Simulation summary

Crystal & Symmetry & Method & Result & expt. \\
\hline
ScZr7N8 & P-6m2 & r2SCAN+rVV10 & density 6.93 g/cm³; energy above competing phases 85 meV/atom; cohesive energy 7.27 eV/atom; states at Fermi level 0.21 per eV per atom & - \\
Li3Mn3Sn2 & Cmmm & r²SCAN & density 5.14 g/cm³; cohesive energy 2.83 eV/atom; states at Fermi level 0.209 per eV per atom & - \\
HK & No. 194 & r²SCAN & density 1.48 g/cm³; energy above competing phases 33 meV/atom; cohesive energy 1.85 eV/atom & HK (B1, Fm-3m): density 1.47 g/cm³; HK (Fm-3m): cohesive energy 88 kcal/mol \\
CTeY$_{2}$ & No. 227 & r²SCAN & density 5.86 g/cm³; energy above competing phases 77 meV/atom; cohesive energy 5.55 eV/atom; states at Fermi level 0.06 per eV per atom & - \\